Calculated properties

At the DFT-r2SCAN level, Ca2Ni3AgAs4 [P-4m2] shows a Bader volume averaged over Ca sites of 13.4 Å3, a Bader volume averaged over Ni sites of 14.2 Å3, a Bader volume averaged over Ag sites of 18.6 Å3 and a Bader volume averaged over As sites of 21.3 Å3.
According to DFT-r2SCAN, the strontium gadolinium silver sulfide SrGdAgS3 [C2/m] has a Bader volume averaged over Ag sites of 20.7 Å3, a Bader volume averaged over Sr sites of 19.0 Å3, a Bader volume averaged over Gd sites of 16.5 Å3 and a Bader volume averaged over S sites of 28.5 Å3.
According to DFT-r2SCAN, ScNiPdGa [F-43m] has a Bader volume averaged over Sc sites of 9.8 Å3, a Bader volume averaged over Ni sites of 15.2 Å3, a Bader volume averaged over Pd sites of 19.2 Å3 and a Bader volume averaged over Ga sites of 14.7 Å3.
According to r²SCAN+rVV10, NpO2Br [P21/m] has a Bader volume averaged over Np sites of 15.7 Å3, a Bader volume averaged over O sites of 14.3 Å3 and a Bader volume averaged over Br sites of 36.9 Å3.
According to r²SCAN+rVV10, C10H10Cl6OZr [P-1] has a Bader volume averaged over Zr sites of 11.6 Å3, a Bader volume averaged over H sites of 6.3 Å3, a Bader volume averaged over C sites of 10.0 Å3, a Bader volume averaged over O sites of 15.4 Å3 and a Bader volume averaged over Cl sites of 31.8 Å3.
According to DFT-r2SCAN, K3NaMo2O8 [P-3m1] has a Bader volume averaged over K sites of 19.7 Å3, a Bader volume averaged over Na sites of 8.2 Å3, a Bader volume averaged over Mo sites of 11.0 Å3 and a Bader volume averaged over O sites of 18.5 Å3.
According to r²SCAN+rVV10, C6H8Cu2Mo3N6O10 [P-1] has a Bader volume averaged over Cu sites of 13.4 Å3, a Bader volume averaged over Mo sites of 9.5 Å3, a Bader volume averaged over C sites of 8.4 Å3, a Bader volume averaged over O sites of 15.6 Å3, a Bader volume averaged over N sites of 12.0 Å3 and a Bader volume averaged over H sites of 5.3 Å3.
According to r²SCAN+rVV10, Nb2NaPS10 [C2/c] has a Bader volume averaged over Na sites of 10.1 Å3, a Bader volume averaged over Nb sites of 12.2 Å3, a Bader volume averaged over P sites of 9.8 Å3 and a Bader volume averaged over S sites of 26.7 Å3.
At the DFT-r2SCAN level, LaCdSbO [P4/nmm] shows a Bader volume averaged over La sites of 21.0 Å3, a Bader volume averaged over Cd sites of 21.1 Å3, a Bader volume averaged over Sb sites of 36.3 Å3 and a Bader volume averaged over O sites of 14.2 Å3.
At the DFT-r2SCAN level, the zinc manganese sulfide Zn4MnS5 [Cm] shows a Bader volume averaged over Zn sites of 13.2 Å3, a Bader volume averaged over Mn sites of 13.7 Å3 and a Bader volume averaged over S sites of 26.7 Å3.
According to DFT-r2SCAN, Ti2RhPd5 [Pbam] has a Bader volume averaged over Ti sites of 9.5 Å3, a Bader volume averaged over Rh sites of 16.4 Å3 and a Bader volume averaged over Pd sites of 16.3 Å3.
At the DFT-r2SCAN level, intermetallic TiRuRhPt [Pmmm] shows a Bader volume averaged over Ti sites of 8.8 Å3, a Bader volume averaged over Ru sites of 15.2 Å3, a Bader volume averaged over Rh sites of 15.3 Å3 and a Bader volume averaged over Pt sites of 17.7 Å3.